First-principles data

| Compound | Symmetry | System | Theory | Remark | Result |
|---|---|---|---|---|---|
| tetragonal TBCCO-2201 | - | under biaxial strain of +2.25% in the (100) plane, other dimensions fixed | PBE | doubtful | mean in-plane stress, positive in tension 3.170 GPa |
| HfTiO4 | Pmn21 | -3.6% biaxial strain in the (010) plane, other dimensions held | PBEsol | - | mean in-plane stress, positive in tension -4.913 GPa |
| tetragonal Ti4TaC5 | I4/mmm | (100) plane strained biaxially by +0.8% | GFN1-xTB (tight binding) | - | mean in-plane stress, positive in tension 4.270 GPa |
| trigonal GaCu2ScO4 | P-3m1 | (0001) plane strained biaxially by +3% | PBE | - | mean in-plane stress, positive in tension 6.100 GPa |
| tetragonal MoWO6 | P4mm | (001) plane strained biaxially by -1.2% | PBE | - | mean in-plane stress, positive in tension -4.291 GPa |
| orthorhombic Ge4Si | Imma | (010) plane strained biaxially by -1.5% | PBE | - | mean in-plane stress, positive in tension -2.458 GPa |
| high tridymite (silicon(IV) oxide) | - | (10-10) plane strained biaxially by -0.8% | r2SCAN | - | mean in-plane stress, positive in tension -1.968 GPa |
| Sr2HfTiO6 | P4/mmm | -2.4% biaxial strain in the (001) plane | PBEsol | - | mean in-plane stress, positive in tension -11.23 GPa |
| sphalerite (zinc(II) sulfide) | - | (111) plane strained biaxially by +2% | PBEsol | doubtful | mean in-plane stress, positive in tension 2.895 GPa |
| NiSi2 | I4/mcm | +2.4% biaxial strain in the (001) plane | rVV10 | doubtful | mean in-plane stress, positive in tension 6.880 GPa |
| trigonal Ge2SbGaTe5 | P3m1 | (0001) plane strained biaxially by -3% | LDA | - | mean in-plane stress, positive in tension -2.628 GPa |
| tetragonal copper zinc tin selenide | I-42m | under biaxial strain of +4.5% in the (001) plane, other dimensions fixed | PBE | doubtful | mean in-plane stress, positive in tension 4.329 GPa |
| RuV2WO10 | Pmn21 | +3% biaxial strain in the (001) plane, other dimensions held | r2SCAN | - | mean in-plane stress, positive in tension 5.730 GPa |
| monoclinic Pb2SeTe | Pm | (010) plane strained biaxially by +3% | r2SCAN | - | mean in-plane stress, positive in tension 1.563 GPa; hole mass (harmonic mean over directions) 0.232 m_e |
| trigonal Zn6Cd2S7Se | P3m1 | (0001) plane strained biaxially by +0.8% | PBEsol | doubtful | mean in-plane stress, positive in tension 1.030 GPa |
| hematite (iron sesquioxide) | - | (0001) plane strained biaxially by +4.5% | r2SCAN | - | mean in-plane stress, positive in tension 16.15 GPa |
| AgAl3 | P4/mmm | -2% biaxial strain in the (001) plane | PBE | - | mean in-plane stress, positive in tension -4.104 GPa |
| tetragonal SnSi2CGe2 | I-4m2 | under biaxial strain of +1.6% in the (001) plane, other dimensions fixed | r2SCAN | - | mean in-plane stress, positive in tension 3.039 GPa |
| ScCu2InO4 | C2/m | -3% biaxial strain in the (001) plane | LDA | - | mean in-plane stress, positive in tension -7.148 GPa |
| tetragonal NiCoFe2 | P4/mmm | (001) plane strained biaxially by -0.5% | PW91 | doubtful | mean in-plane stress, positive in tension -0.528 GPa |
| monoclinic Ge2SiN4 | Cc | under biaxial strain of +3% in the (100) plane, other dimensions fixed | PBEsol | - | mean in-plane stress, positive in tension 14.16 GPa |
| CuS | P42/mmc | +1% biaxial strain in the (001) plane | PBEsol | doubtful | mean in-plane stress, positive in tension 0.944 GPa |
| orthorhombic Mn4Cu4PAs3 | Amm2 | (001) plane strained biaxially by +2% | PBEsol | not the ground state; doubtful | mean in-plane stress, positive in tension 2.177 GPa |
| monoclinic Sn2GeSi3N8 | Pm | (010) plane strained biaxially by -3% | PBE | - | mean in-plane stress, positive in tension -10.03 GPa |
| Ba2SmCu3O7 | Pmmm | -1.2% biaxial strain in the (001) plane | MACE-MPA-0 (machine-learned potential) | - | mean in-plane stress, positive in tension -3.289 GPa |
| cubic AlCuRu | F-43m | under biaxial strain of +3% in the (111) plane, other dimensions fixed | RPBE | doubtful | mean in-plane stress, positive in tension 7.281 GPa |
| orthorhombic Pt2GeSi | Pmma | (001) plane strained biaxially by -1% | r2SCAN | - | mean in-plane stress, positive in tension -2.565 GPa |
| WS3 | Pm-3m | +1.5% biaxial strain in the (001) plane | PBEsol | - | mean in-plane stress, positive in tension 3.411 GPa |
| Sn5GeSi4 | Imm2 | -3% biaxial strain in the (001) plane, other dimensions held | LDA | - | mean in-plane stress, positive in tension -5.011 GPa |
| NiAuSn8 | C222 | -2% biaxial strain in the (001) plane | r2SCAN | - | mean in-plane stress, positive in tension -3.198 GPa |
| Ge2Ga2Te5 | P-3m1 | +2.4% biaxial strain in the (0001) plane, other dimensions held | rev-vdW-DF2 | - | mean in-plane stress, positive in tension 2.176 GPa |
| monoclinic Cd6S5Se | Cm | under biaxial strain of +3% in the (001) plane, other dimensions fixed | PBEsol | - | mean in-plane stress, positive in tension 3.433 GPa |